Within LAK on r2SCAN geometries, an O atom (bonded to 4 In; 2.90 Å from the defect) at an O vacancy (charge 0; the missing O was bonded to 3 In; nearest metals In at 1.5 Å, In at 1.8 Å, In at 3.0 Å, In at 3.6 Å and In at 3.7 Å) in In2O3 with an amorphous structure (remark: such values missed their lab check; a learned potential made the glass) is found to have a nuclear quadrupole coupling constant C_Q of ¹⁷O of 2.70 MHz.
A germanium-on-tungsten substitution in tungstenite (tungsten disulfide) (P63/mmc) was studied in r2SCAN+rVV10 (remark: this charge state isn't settled), where its Bader charge of the Ge atom in charge state 0 equals 1.27 e.
ZrO2 in the tetragonal P42/nmc structure with Sr replacing 6.25% of the cations, charge-balanced by vacancies on 3.12% of the O sites (Zr30Sr2O62 SQS supercell, one configuration, matched to the polar phase's (111) plane at +2% biaxial strain, own lowest-energy orientation) was studied in r2SCAN+rVV10 (remark: the tetragonal cell is distorted, and is tetragonal only on average), where its CN_eff(Sr) equals 7.7, its average bond distance of Sr to its bonded neighbors equals 2.479 Å, its CN_eff(Zr) equals 6.4, its average bond distance of Zr to its bonded neighbors equals 2.147 Å, its CN_eff(O) equals 3.2 and its average bond distance of O to its bonded neighbors equals 2.156 Å.
C at the (11-21)[1-100] symmetric tilt grain boundary in hcp Ru (interstitial, 2.39 solute atoms per nm²) was studied in PBEsol + Landauer transport (remark: the same calculation in r2SCAN missed its lab check on pure metals' clean boundaries), where its RA_doped − RA_clean equals 0.145 fΩ m², its RA product equals 0.543 fΩ m², its average probability of electron reflection equals 45.9 % and its areal Landauer conductance equals 0.8446 ×10¹⁵ S/m².
the reaction Mo(N(CH3)2)4* → Mo(N(CH3)2)3* + N(CH3)2* on Mo(111) was studied in rev-vdW-DF2 (remark: this method puts whole depositions too far uphill), where its reaction energy with each species adsorbed separately equals -3.11 eV.
An In atom (bonded to 5 O at 2.05 to 2.57 Å) in non-crystalline In–Ga–Zn oxide with [In]:[Ga]:[Zn] = 2:2:1 (defect-free quenched configuration #2) was studied in LAK on r2SCAN geometries (remark: such values missed their lab check, which had only other elements; a learned potential made the glass), where its ¹¹⁵In NMR quadrupolar coupling parameter C_Q equals 253 MHz.
Within PBEsol ΔSCF on r2SCAN+rVV10 geometries, a C atom (bonded to 3 H and Si; one of 3 alike) of intact adsorbed SiMe3(NMe2) on adsorbate-free Co(0001) (surface concentration Γ = 1.19 nm⁻²) (remark: not checked against measurements; the hole is probably overscreened in this small cell) is found to have a C 1s core-level shift vs. C bound to 3 H and Si in gas-phase DMATMS after adding the work function of the adsorbate-free surface of -0.63 eV.
Cl atom transfer from adsorbed SiCl2 to the Si-terminated Mo3Si(110) surface, leaving SiCl* was studied in rev-vdW-DF2 (remark: this method missed its lab check), where its activation barrier relative to the adsorbed reactant equals 0.42 eV and its transition-state energy relative to the gas-phase reactant equals -1.96 eV.
an N vacancy near the Si3N4/polar-GaN interfaces (3.4 Å into the amorphous Si3N4 from interface 1, the Ga face, (0001), of GaN against Si3N4, total charge +2, reaction: H in the N vacancy → the vacancy + H on a nearby anion) was studied in r2SCAN + harmonic transition-state theory (remark: one path at one site in one model; the reactants have a lower arrangement; only H's modes are counted; no tunnelling; not checked against measurements), where its KIE (kH/kD) of the forward reaction at 125 °C equals 1.9 and its KIE (kH/kD) of the forward reaction at 400 °C equals 1.6.
Within scalar-relativistic PBE0, a pair of neutral Y and Sb atoms in vacuum (lowest-lying state found, measured from the free-atom dissociation limit) (remark: not checked against measurements) is found to have an interaction energy at a separation of 1.3 Å of 76.27 eV, an interaction energy at a separation of 1.4 Å of 52.12 eV, an interaction energy at a separation of 1.5 Å of 35.54 eV, an interaction energy at a separation of 1.6 Å of 24.20 eV, an interaction energy at a separation of 1.8 Å of 10.43 eV and an interaction energy at a separation of 2 Å of 3.277 eV.
Within r2SCAN+rVV10, one HF molecule in amorphous Si28B6P4O75 (BPSG, 3 B : 2 P : 14 Si) (TS structure at the bottleneck window of one cell, a ring made up of 9 Si, 2 B, 2 P and 13 O, centered 2.33 Å from the nearest atom of the guest-free glass, shortest contact r(H···O) = 1.65 Å) (remark: the glass is a bond-switching model; for the intact gas, which may also react with the glass) is found to have a net AIM charge on the molecule of -0.04 e, a separation of the bonded atoms in the molecule of 0.960 Å, a largest atomic displacement u_max (glass atoms only) of 0.26 Å and a distortion energy of the glass matrix of 0.21 eV.
hydrogen incorporated interstitially at the coincidence phase boundary between (110)-oriented tetragonal MoSi2 and Si-terminated, (111)-oriented cubic (3C) SiC (1 solute per 0.71 nm², 4:9 surface unit cell match, twist angle 0.1°, SiC strain -2% and -2.3%) was studied in RPBE (remark: the same calculation in r2SCAN missed its lab check; an idealized interface, with no sites tried inside the SiC), where its Rice-Wang change in cleavage work per impurity atom (negative when embrittling), impurity left on the MoSi2 side of the cleaved interface equals -0.21 eV.
Within B2GP-PLYP-D3(BJ)//ωB97X-D3(BJ), the gas-phase dissociative electron attachment e⁻ + GaH3(NMe3) → GaH2(NMe3)⁻ + H (remark: not checked against measurements) is found to have a 0 K thermochemical threshold energy of 3.11 eV.
Migration of the nitrogen interstitial in gold (Au) (Fm-3m) (path: the lowest for long-range travel) was studied in DFT (PBEsol) (remark: this method missed its lab check), where its pressure derivative of the migration barrier, dE_m/dP equals -0.1 Å3, its minimum ∂Em/∂ε_biax over orientations, (111) plane, tensile strain positive equals -60 meV/%, its strain derivative of the migration barrier for biaxial strain in the (111) plane (tensile positive), maximum over orientations equals 21 meV/% and its dE_m/dε (uniaxial stress ∥ [100], tensile ε > 0) equals 0 meV/%.
Within HSE06 hybrid DFT, the arsenic interstitial in 3C-silicon carbide (in the q = +5 charge state) is found to have a dNN(As–C) of 1.90 Å, a bond-stretching force constant k between As and its nearest C neighbor of 13.0 eV/Å², an As–C distance (2nd to 4th nearest C atoms) of 1.92 Å and a radial force constant kr between As and each of the 2nd to 4th closest neighbouring C atoms of 12.1 eV/Å².
the aqueous cleavage of the Ge-Ge bond of GeH3-GeH3 (a cluster model of germanium) by HF (3 further explicit waters, etchant at 1 mol/L, direct path with no adduct) was studied in ωB97M-V/C-PCM//B3LYP-D4 (remark: this method missed its lab check; a structure keeps a stray imaginary mode), where its ΔG(separated reactants → product complex) at 25 °C equals 31.3 kJ/mol.